Ti5Mo5Ge3Si3 in Cm, Zr dopant on a Ti site (next to 2 Ge, 2 Mo, 3 Si and 4 Ti), sublattice concentration 1/10 by r²SCAN => DOS within ~0.4 eV of E_F 0.531 states/eV per atom
TiRh3 in Pm-3m, Pt dopant on a Ti site, sublattice concentration 1/8 by HSE06 => DOS within ~0.4 eV of E_F 0.544 states/eV per atom
MoCo3Si5 in P3m1 by PBEsol => formation energy per atom -0.50 eV atom⁻¹
Sr2O5I in C2, (1 0 0)-oriented surface, 13.6 Å slab by r²SCAN => specific surface energy 0.98 J m⁻²